DFT results

Compound & Space group & Case & Theory & Share of polar phonons in the pure crystal's scattering of electrons at 300 K [%] & Rate at which polar phonons scatter electrons in the pure crystal at 300 K [per ps] & Seebeck coefficient with 10¹⁹ electrons per cm³ at 300 K by AMSET [μV/K] \\
\hline
rhombohedral TlScSe$_{2}$ & R$\bar{3}$m & temperature: 300, bands: hse06, carriers: electrons, doping: 19 & AMSET (r2SCAN's bands fitted to HSE06's, with spin-orbit coupling) & 92 & 135.8 & -386 \\